DFT results

gas-phase reaction MgCpMe → MgCp + Me by PBE0-D3(BJ) => reactant Mg-C distance to the leaving group 2.077 Å, total bond order to the leaving ligand (Wiberg-Mayer analysis) 0.61, reciprocal of the compliance constant of the bond that breaks 163 N/m, Bader fragment charge of the leaving ligand before dissociation -0.76 e, electronic dissociation energy to unrelaxed fragments 307 kJ mol⁻¹
fifth transition state in the aqueous cleavage of the Si-O bond of Si(NH2)2(OH)-OSiH3 (a cluster model of silicon oxynitride) by HF with H3O⁺, 3 further explicit waters, etchant at 1 mol/L, its parts already together, associative path; at this point: H transfer by ωB97M-V/SMD//B3LYP-D4 => Si–O(leaving group) Wiberg bond index 0.46, IAO partial charge of the central Si 1.84 e, leaving-oxygen IAO charge -0.90 e
polar o-HfO<sub>2</sub> with 12.5% of the cations replaced by Ti, single-domain (111) epitaxial film at +2% in-plane biaxial strain, single Hf<sub>28</sub>Ti<sub>4</sub>O<sub>64</sub> SQS, 1 ∥ long axis, 3 ∥ polarization defined relative to the fluorite phase by r2SCAN+rVV10 (remark: not checked against measurements) => piezoelectric stress coefficient e<sub>33</sub> -3.50 C/m², piezoelectric stress coefficient e<sub>31</sub> -6.48 C/m², piezoelectric stress coefficient e<sub>32</sub> -3.81 C/m², piezoelectric stress coefficient e<sub>15</sub> -1.02 C/m², piezoelectric stress coefficient e<sub>24</sub> 0.52 C/m²
gas-phase dissociative electron attachment e⁻ + Ru(allyl)2(CO)2 → Ru(allyl)(CO)2 + allyl⁻ by B2GP-PLYP-D3(BJ)//ωB97X-D3(BJ) (remark: not checked against measurements) => 0 K thermochemical threshold energy 2.23 eV
amorphous InGaZnO<sub>4</sub> quenched at 3 K/ps, O atom (bonded to 2 In, 1 Ga and 1 Zn; to 1 In, 1 Ga and 1 Zn without the defect; 3.04 Å from the defect) at an O vacancy holding one H (charge -1; as H on metal; the missing O was bonded to 2 In and 1 Zn; nearest metals Zn at 1.4 Å, Ga at 1.5 Å, In at 2.4 Å, Zn at 2.9 Å and Zn at 3.5 Å) by HSE06 on r2SCAN geometries (remark: such values missed their lab check; a learned potential made the glass; metals trap two of the electrons, and in HSE06 such forms are almost never as stable as charge +1; the sign means little, as η is near 1) => oxygen-17 quadrupolar coupling C_Q -3.49 MHz
oxygen-vacancy–nitrogen complex near the amorphous SiO<sub>2</sub>/amorphous InGaZnO<sub>4</sub> interface (model no. 2), 6.6 Å from interface 1 on the amorphous InGaZnO<sub>4</sub> side by HSE06 (remark: one site in one model) => total spin magnetic moment (q = -1) 0.00 Bohr magnetons, minimum bond length at the N atom (N–Ga bond), charge state -1 1.88 Å, IAO partial charge on N (charge state -1) -0.93 e
gaseous TaHCl3, name: trichlorohydridotantalum by ωB97X-D3(BJ) => distance between Ta and H 1.742 Å, shortest centre–ligand Ta–Cl bond distance 2.270 Å, maximum centre-to-ligand Ta–Cl distance 2.284 Å, smallest chlorine–tantalum–chlorine angle 109 deg, largest chlorine–tantalum–chlorine bond angle 129 deg, smallest angle subtended at tantalum by its chlorine and hydrogen neighbours 98 deg
short-circuited Pt(001)/BaTiO<sub>3</sub>(001)/Pt(001) capacitor with a tetragonal P4mm film, 9 cation planes thick, ending in BaO, fcc Pt strained to fit the film, abrupt single-domain model, at the interface that the polarization points away from by r2SCAN+rVV10 (remark: not checked against measurements) => film–electrode spacing, measured from the outermost cations to the first electrode plane 2.68 Å, first-layer buckling of the electrode 0.44 Å, net Bader charge on the half of the electrode adjacent to the interface 0.03 e/nm², average net Bader charge of the outermost O in the film -1.17 e, maximum height of the film's O atoms above its outermost cation plane 0.38 Å
a-Si<sub>3</sub>N<sub>4</sub> with 4.3 NH<sub>2</sub>/nm² and 4.3 NH/nm², reaction N-H* + ZrCl4 → N-ZrCl3* + HCl, surface cell area 1.16 nm², p = 10 Pa by transition-state theory on r2SCAN+rVV10 (remark: this method missed its lab check on sticking probabilities; an unconfirmed saddle; its edge-sharing tetrahedra may be unusually reactive; one patch of a glass that a learned potential made; the slab has a lower form; with estimated vibrations) => Arrhenius activation energy of the reaction from the adsorbed state at 250 °C 1.13 eV, log10(A / s⁻¹) for the reaction from the adsorbed state at 250 °C 12.6, base-10 logarithm of the unimolecular rate constant from the adsorbed state in s⁻¹ at 250 °C 1.7, log10 of the backward rate constant (s⁻¹) at 250 °C 10.7, lg of the reactive collision probability at the surface at 250 °C 0.0
the gas-phase dissociative ionization e⁻ + MoO(NMe2) → MoO⁺ + NMe2 + 2 e⁻ by r2SCAN-D4//ωB97X-D3(BJ) (remark: not checked against measurements; a ground state's spin is unsure) => 0 K thermochemical threshold energy 11.18 eV
the gas-phase reaction WCl5(NHMe2) → WCl5 + HNMe2 by a collision-limit estimate on ωB97M(2)//PBE0-D3(BJ) (remark: not checked against measurements; spin-orbit coupling is treated only roughly) => log10 of the upper limit to the high-pressure-limit rate constant (s⁻¹) at 200 °C 3.7, log10 of the upper limit to the high-pressure-limit rate constant (s⁻¹) at 300 °C 6.3, log10 of the upper limit to the high-pressure-limit rate constant (s⁻¹) at 400 °C 8.0
nitrogen substituting for oxygen in amorphous indium gallium zinc oxide (In:Ga:Zn = 1:3:2), oxygen position formerly bound to gallium (1.89 Å) and zinc (1.99, 1.99, 2.00 Å), electron chemical potential at the CBM, atomic references ½N<sub>2</sub> and ½O<sub>2</sub> by HISS (remark: a learned potential made the glass; not checked against measurements, and a related check on crystals missed; one site in one model) => E<sub>form</sub>, charge state +1 6.36 eV, E<sub>form</sub>, charge state -1 3.67 eV